Simulation summary

r2SCAN run on Hg₂OHCl (space group Cm, no. 8) finished: computed least direct gap = 2.52 eV
HSE06 run on ScTlOF₂ (space group P4/mmm, no. 123) finished: computed least direct gap = 3.98 eV
HSE06 run on Ag₂ZnTiS₄ (silver zinc titanium sulfide) (space group I4̄, no. 82) finished: computed least direct gap = 2.55 eV
HSE06+D3 run on ThNBr (space group P4/nmm, no. 129) finished: computed least direct gap = 3.65 eV, density = 8.95 g/cm³, energy above competing phases = -335 meV/atom
HSE06 run on SrAl₂Te₄ (strontium aluminum telluride) (space group I422, no. 97) finished: computed least direct gap = 2.33 eV
r2SCAN+rVV10 run on Ca2SBr2 (space group R-3m) finished: computed least direct gap = 4.58 eV
HSE06 run on Th₂HgN₂Se₂ (space group P4₂/nmc, no. 137) finished: computed least direct gap = 1.75 eV, density = 9.14 g/cm³, energy above competing phases = 27 meV/atom
HSE06 run on Tl2CaO4 (space group Cmcm) finished: computed least direct gap = 1.32 eV, computed band gap with spin-orbit coupling = 1.02 eV
HSE06 run on Cs₂HfF₆ (cesium hafnium fluoride) (space group P3̄m1, no. 164) finished: computed least direct gap = 9.58 eV
HSE06 run on AgAuCl₄ (silver gold chloride) (space group C2/c, no. 15) finished: computed least direct gap = 1.96 eV
HSE06 run on BaAl₂S₄ (barium aluminum sulfide) (space group I422, no. 97) finished: computed least direct gap = 4.94 eV [experimental value: BaAl2S4 (cubic, Pa-3): band gap = 4.1 eV]
HSE06 run on PaK₂SbO₆ (space group Fm3̄m, no. 225) finished: computed least direct gap = 5.22 eV
HSE06 run on BaPb₃Se₄ (barium lead selenide) (space group I4/mmm, no. 139) finished: computed least direct gap = 1.28 eV
HSE06 run on In₄GeSiS₄ (space group P2₁/m, no. 11) finished: computed least direct gap = 1.57 eV, density = 4.11 g/cm³
HSE06 run on CsSrI₃ (cesium strontium iodide) (space group Cmcm, no. 63) finished: computed least direct gap = 4.90 eV
HSE06 run on TiGe₂TeF₆ (space group P1, no. 1) finished: computed least direct gap = 1.48 eV